tetragonal MoSi2 (space group I4/mmm, no. 139), vacancy-mediated beryllium diffusion, occupying the Si lattice site, associated with a missing Si atom by optB86b-vdW on r²SCAN geometries (remark: the same calculation in r2SCAN missed its lab check; may not be converged with the cell's size) → activation energy of diffusion at a fixed vacancy concentration 0.96 eV
cubic HfN (space group Fm-3m, no. 225), vacancy-mediated antimony diffusion, occupying the Hf lattice site, associated with a missing Hf atom by r²SCAN (remark: this method missed its lab check) → activation energy of diffusion at a fixed vacancy concentration 3.90 eV
cubic PtAl2 (space group Fm-3m, no. 225), vacancy-mediated cobalt diffusion, occupying the Al lattice site, associated with a missing Al atom by r²SCAN (remark: this method missed its lab check) → activation energy of diffusion at a fixed vacancy concentration 0.87 eV
ZrB2 (space group P6/mmm), Hf migration by the vacancy mechanism, on Zr's site, paired with a vacancy of Zr by RPBE on r²SCAN geometries (remark: the same calculation in r2SCAN missed its lab check; may not be converged with the cell's size) → activation energy of diffusion at a fixed vacancy concentration 5.97 eV
trigonal V2N (space group P-31m, no. 162), vacancy-mediated germanium diffusion, occupying the V lattice site, associated with a missing V atom by r²SCAN (remark: this method missed its lab check) → activation energy of diffusion at a fixed vacancy concentration 2.14 eV
hexagonal NbN (space group P-6m2, no. 187), vacancy-mediated iridium diffusion, occupying the N lattice site, associated with a missing N atom by PBEsol on r²SCAN geometries (remark: the same calculation in r2SCAN missed its lab check) → activation energy of diffusion at a fixed vacancy concentration 2.11 eV
hexagonal TaN (space group P-62m, no. 189), vacancy-mediated manganese diffusion, occupying the Ta lattice site, associated with a missing Ta atom by RPBE on r²SCAN geometries (remark: the same calculation in r2SCAN missed its lab check; may not be converged with the cell's size) → activation energy of diffusion at a fixed vacancy concentration 4.19 eV
cubic RuTi (space group Pm-3m, no. 221), vacancy-mediated magnesium diffusion, occupying the Ru lattice site, associated with a missing Ru atom by PBEsol on r²SCAN geometries (remark: the same calculation in r2SCAN missed its lab check; an upper bound) → activation energy of diffusion at a fixed vacancy concentration 4.09 eV
cubic ZrC (space group Fm-3m, no. 225), vacancy-mediated molybdenum diffusion, occupying the Zr lattice site, associated with a missing Zr atom by RPBE on r²SCAN geometries (remark: the same calculation in r2SCAN missed its lab check; a lower path may be missing) → activation energy of diffusion at a fixed vacancy concentration 4.56 eV
IrSi (space group Pnma), Mn migration by the vacancy mechanism, on Ir's site, paired with a vacancy of Ir, axes b < a < c by RPBE on r²SCAN geometries (remark: the same calculation in r2SCAN missed its lab check) → activation energy of diffusion at a fixed vacancy concentration 2.42 eV
trigonal Ni2Al3 (space group P-3m1, no. 164), vacancy-mediated tungsten diffusion, occupying the Al lattice site, associated with a missing Al atom by optB86b-vdW on r²SCAN geometries (remark: the same calculation in r2SCAN missed its lab check) → activation energy of diffusion at a fixed vacancy concentration 0.85 eV
orthorhombic RhSi (space group Pnma, no. 62), vacancy-mediated nickel diffusion, at a Si lattice site with a paired Si vacancy, cell axes ordered b < a < c by optB86b-vdW on r²SCAN geometries (remark: the same calculation in r2SCAN missed its lab check) → activation energy of diffusion at a fixed vacancy concentration 0.23 eV
NbSi2 (space group P6222), Cu migration by the vacancy mechanism, on Nb's site, paired with a vacancy of Nb by PBEsol on r²SCAN geometries (remark: the same calculation in r2SCAN missed its lab check; an upper bound) → activation energy of diffusion at a fixed vacancy concentration 4.41 eV
tetragonal IrO2 (space group P4_2/mnm, no. 136), vacancy-mediated zirconium diffusion, occupying the Ir lattice site, associated with a missing Ir atom by PBEsol on r²SCAN geometries (remark: the same calculation in r2SCAN missed its lab check; a structure wasn't relaxed in its final electronic state) → activation energy of diffusion at a fixed vacancy concentration 4.63 eV
tetragonal Ru2Al3 (space group I4/mmm, no. 139), vacancy-mediated tungsten diffusion, occupying the Al lattice site, associated with a missing Al atom by optB86b-vdW on r²SCAN geometries (remark: the same calculation in r2SCAN missed its lab check) → activation energy of diffusion at a fixed vacancy concentration 1.27 eV
Mo3Al (space group Pm-3n), Y migration by the vacancy mechanism, on Mo's site, paired with a vacancy of Mo by optB86b-vdW on r²SCAN geometries (remark: the same calculation in r2SCAN missed its lab check) → activation energy of diffusion at a fixed vacancy concentration 2.81 eV
tetragonal Ti2N (space group P4_2/mnm, no. 136), vacancy-mediated rhenium diffusion, occupying the Ti lattice site, associated with a missing Ti atom by RPBE on r²SCAN geometries (remark: the same calculation in r2SCAN missed its lab check) → activation energy of diffusion at a fixed vacancy concentration 3.08 eV
HfB2 (space group P6/mmm), Rh migration by the vacancy mechanism, on Hf's site, paired with a vacancy of Hf by RPBE on r²SCAN geometries (remark: the same calculation in r2SCAN missed its lab check; may not be converged with the cell's size) → activation energy of diffusion at a fixed vacancy concentration 4.31 eV
MoP (space group P-6m2), Be migration by the vacancy mechanism, on P's site, paired with a vacancy of P by optB86b-vdW on r²SCAN geometries (remark: the same calculation in r2SCAN missed its lab check) → activation energy of diffusion at a fixed vacancy concentration 2.10 eV
cubic CoSi2 (space group Fm-3m, no. 225), vacancy-mediated rhodium diffusion, starting from an Rh_Si–V_Si pair, whose minimum-energy arrangement puts Rh on the Co sublattice by r²SCAN (remark: this method missed its lab check; an upper bound; a lower path may be missing) → activation energy of diffusion at a fixed vacancy concentration 1.17 eV
hexagonal MoC (space group P-6m2, no. 187), vacancy-mediated osmium diffusion, occupying the C lattice site, associated with a missing C atom by r²SCAN (remark: this method missed its lab check) → activation energy of diffusion at a fixed vacancy concentration 1.95 eV
cubic HfC (space group Fm-3m, no. 225), vacancy-mediated magnesium diffusion, occupying the Hf lattice site, associated with a missing Hf atom by RPBE on r²SCAN geometries (remark: the same calculation in r2SCAN missed its lab check; a lower path may be missing) → activation energy of diffusion at a fixed vacancy concentration 3.28 eV
Mo3Si (space group Pm-3n), Al migration by the vacancy mechanism, on Mo's site, paired with a vacancy of Mo by r²SCAN (remark: this method missed its lab check; an upper bound) → activation energy of diffusion at a fixed vacancy concentration 2.16 eV
orthorhombic Mo2C (space group Pbcn, no. 60), vacancy-mediated rhenium diffusion, replacing molybdenum, paired with a molybdenum vacancy, with a < c < b by r²SCAN (remark: this method missed its lab check) → activation energy of diffusion at a fixed vacancy concentration 2.53 eV
cubic NiSi2 (space group Fm-3m, no. 225), vacancy-mediated calcium diffusion, occupying the Si lattice site, associated with a missing Si atom by optB86b-vdW on r²SCAN geometries (remark: the same calculation in r2SCAN missed its lab check) → activation energy of diffusion at a fixed vacancy concentration 0.70 eV
cubic ZrN (space group Fm-3m, no. 225), vacancy-mediated osmium diffusion, occupying the Zr lattice site, associated with a missing Zr atom by optB86b-vdW on r²SCAN geometries (remark: the same calculation in r2SCAN missed its lab check; a structure wasn't relaxed in its final electronic state) → activation energy of diffusion at a fixed vacancy concentration 2.71 eV
Ti3SiC2 (space group P63/mmc), Pd migration by the vacancy mechanism, on Si's site, paired with a vacancy of Si by optB86b-vdW on r²SCAN geometries (remark: the same calculation in r2SCAN missed its lab check) → activation energy of diffusion at a fixed vacancy concentration 0.74 eV
TaB2 (space group P6/mmm), Ti migration by the vacancy mechanism, on Ta's site, paired with a vacancy of Ta by PBEsol on r²SCAN geometries (remark: the same calculation in r2SCAN missed its lab check) → activation energy of diffusion at a fixed vacancy concentration 6.55 eV
tetragonal WSi2 (space group I4/mmm, no. 139), vacancy-mediated antimony diffusion, occupying the Si lattice site, associated with a missing Si atom by optB86b-vdW on r²SCAN geometries (remark: the same calculation in r2SCAN missed its lab check; may not be converged with the cell's size) → activation energy of diffusion at a fixed vacancy concentration -0.03 eV
hexagonal WC (space group P-6m2, no. 187), vacancy-mediated lanthanum diffusion, occupying the W lattice site, associated with a missing W atom by PBEsol on r²SCAN geometries (remark: the same calculation in r2SCAN missed its lab check; may not be converged with the cell's size) → activation energy of diffusion at a fixed vacancy concentration 2.74 eV
cubic RuAl (space group Pm-3m, no. 221), vacancy-mediated niobium diffusion, starting from an Nb_Ru–V_Ru pair, whose minimum-energy arrangement puts Nb on the Al sublattice by PBEsol on r²SCAN geometries (remark: the same calculation in r2SCAN missed its lab check; an upper bound) → activation energy of diffusion at a fixed vacancy concentration 2.25 eV
orthorhombic NiSi (space group Pnma, no. 62), vacancy-mediated potassium diffusion, at a Si lattice site with a paired Si vacancy, cell axes ordered b < a < c by optB86b-vdW on r²SCAN geometries (remark: the same calculation in r2SCAN missed its lab check; an upper bound) → activation energy of diffusion at a fixed vacancy concentration 0.26 eV